{"formula": "Zn3Co2Al4O12", "sg": "C2/m", "xc": "HSE", "calculated energy gap including spin-orbit interaction [eV]": 4.40}